When a Ru interstitial defect in cubic Al₃InAs₄ (space group P4̄3m) (an ordered alloy) is calculated with HSE, the distance from the Ru atom to its nearest neighbour, Al (charge +2) is 2.59 Å, the distance from the Ru atom to its nearest neighbour, Al (charge +1) is 2.55 Å, the distance from the Ru atom to its nearest neighbour, Al (charge 0) is 2.51 Å and the distance from the Ru atom to its nearest neighbour, Al (charge -2) is 2.44 Å.